1. AuCuIn2Si4 (#156): BLYP (remark: doubtful: it includes the strain energy of another functional's geometry) ΔHf 0.4 eV per atom
2. PtCd3 (#139): BLYP ΔHf -0.2 eV per atom
3. Pb3Zn4Se7 (#8): hybrid DFT (HSE06) ΔHf -0.6 eV per atom
4. C26H12F6P2S4 (#2): r2SCAN+D3(BJ) ΔHf -0.3 eV per atom
5. CaPt2AlGa (P4/nmm): PET-MAD-S 1.6 (machine-learned potential) ΔHf -1.0 eV per atom
6. Ta2Cr2AlC3 (#194): DFT (PBEsol) ΔHf -0.4 eV per atom
7. PdV2Se6 (#12): SevenNet-0 (machine-learned potential) (remark: doubtful: it includes the strain energy of another functional's geometry) ΔHf -0.5 eV per atom
8. ScIrCoGe (#216): DFT (PBEsol) ΔHf -0.6 eV per atom
9. Ag2Zn3Al3 (#155): hybrid DFT (HSE06) ΔHf 0.0 eV per atom
10. Cd2Pb3S3Se2 (#166): WC ΔHf -0.5 eV per atom
11. TaCo (#71): DFT (r2SCAN) ΔHf -0.1 eV per atom
12. Cs2CaPbBr6 (#225): DFT (PBEsol) ΔHf -1.8 eV per atom
13. Mn2SiGe (#4): AM05 (remark: doubtful: it includes the strain energy of another functional's geometry) ΔHf -0.4 eV per atom
14. Zn4O3Te (#121): DFT (PBEsol) ΔHf -1.0 eV per atom
15. Al2SeS (R3m): r2SCAN+D3(BJ) ΔHf -0.9 eV per atom
16. Pd3GeSe5 (#146): DFT (PBEsol) ΔHf -0.3 eV per atom
17. Ti3Ni3PtSb4 (#8): optB88-vdW (remark: doubtful: it includes the strain energy of another functional's geometry) ΔHf -0.5 eV per atom
18. Zr2TiMo9 (#71): hybrid DFT (HSE06) ΔHf 0.0 eV per atom
19. LaAu2Li2 (#139): DFT (r2SCAN) ΔHf -0.7 eV per atom
20. Fe3Pb4 (#12): DFT (r2SCAN) ΔHf 0.3 eV per atom
21. Sr2Fe4GeP3 (#38): DFT (r2SCAN) ΔHf -0.6 eV per atom
22. Re5Ag3 (#35): PET-MAD-S 1.6 (machine-learned potential) ΔHf 0.4 eV per atom
23. Ta2RuAl3 (P63/mmc): DFT (r2SCAN) ΔHf -0.5 eV per atom
24. LaPtSn2 (#11): SevenNet-0 (machine-learned potential) ΔHf -0.9 eV per atom
25. La2Ru3CoZn4 (P-4m2): DFT (r2SCAN) ΔHf 0.0 eV per atom
26. Ba2IrZnSe6 (#225): DFT (PBEsol) ΔHf -0.7 eV per atom
27. MnIr2Sn (#225): hybrid DFT (HSE06) (remark: doubtful: it includes the strain energy of another functional's geometry) ΔHf -0.5 eV per atom
28. WCoSi (#216): DFT (PBEsol) ΔHf -0.1 eV per atom
29. La4CuPdSn8 (#8): DFT (PBEsol) ΔHf -0.7 eV per atom
30. Ru3Mo3Ni2 (#99): DFT (r2SCAN) ΔHf 0.1 eV per atom
31. Ga6S2Se2Te5 (#12): rev-vdW-DF2 ΔHf -0.3 eV per atom
32. CaFeNiSi2 (#5): DFT (LDA) (remark: doubtful: it includes the strain energy of another functional's geometry) ΔHf -0.7 eV per atom